DFT results

According to SevenNet-0 (machine-learned potential), the titanium copper telluride Ti$_6$CuTe$_2$ (space group P$\bar{6}$2m) has a formation energy of -0.4 eV per atom.
According to r2SCAN, Ba$_2$MgAsSb (100) (space group Cmc2$_1$) (t$_{film}$ = 7.1 Å) has a surface energy of 0.8 J/m².
At the rMS-RPBEl level, the (001) surface of Ca3Pd2As4 (space group C2/m) (16.1 Å film) shows a density of states within about 0.2 eV of the Fermi level of 0.436 states/eV per atom.
According to r2SCAN, the (11$\bar{2}$0) facet of MgYPt$_4$Al$_2$ intermetallic (space group R$\bar{3}$m) (t$_{film}$ = 10.7 Å) has a density of states within about 0.2 eV of the Fermi level of 0.403 states/eV per atom.
At the AM05 level, a neutral vacant selenium site (site 2 of 2) in Ba$_4$SSe$_3$ (space group R$\bar{3}$m) (32 atoms/cell) (remark: doubtful: the moment doesn't fit the electron count, so bands are partly filled on this k-mesh) shows a net spin moment of the cell of 1.335 μB and a largest spin moment on one atom of 0.016 μB.
According to r2SCAN, Ti2Rh4Ni2B (space group I4/mmm) has a density of states within about 0.2 eV of the Fermi level of 0.638 states/eV per atom.
At the LDA level, Si substituting for Sb in Zn2Sn2P3Sb (space group C2) (1 in 4) (remark: doubtful: it includes the strain energy of another functional's geometry) shows a substitution energy of 0.8 eV.
At the r2SCAN+D3(BJ) level, a sheet of ZrOTe (space group P4/nmm) (2 layers) shows an ionization potential of 5.4 eV.